Computed values

Compound & Space group & System & Theory & Result \\
\hline
NiSi (nickel monosilicide) & - & slab model of the (001) surface, about 8 Å thick, with cobalt in place of the outermost nickel & DFT (PBEsol) & average distance from each atom to its closest neighbor 2.243 Å; vertical height h between the lowest and highest atoms 6.564 Å; shortest interatomic distance between a substituted site and the remainder of the film 2.213 Å \\
B$_{8}$As$_{4}$Bi$_{3}$Sb & I$\bar{4}$m2, tetragonal & - & DFT (PBE) & average electron effective mass 0.29 m_e \\